According to DFT-PBEsol, GeHf₃O₈ (P312) has a mean electron mass of 0.71 electron masses.
At the DFT-PBE level, MgPb₄S₃Se₂ (Cm) (sheared by +3% between the [001] and [010] axes) shows a hole mass (harmonic mean over directions) of 0.225 m_e, an energy relative to the unstrained cell of 2.574 meV/atom and a shear stress of 1.025 GPa.
According to DFT (LDA), MgGeO2 (P3m1) has a hole mass (harmonic mean over directions) of 3.849 m_e.
At the LAK level, an ultrathin sheet of SrBiTe₂F shows an ionization potential of 5.43 eV.